DFT results

With r2SCAN, we obtain for Os-189 Moessbauer spectrometry of HO6OsRa2 (Cm, #8) a quadrupole coupling eQV_zz at the Os site of 17.54 mm/s, a principal EFG component V_zz at the Os site of 24.6 ×10²¹ V/m² and an asymmetry parameter of the electric field gradient at Os of 0.88.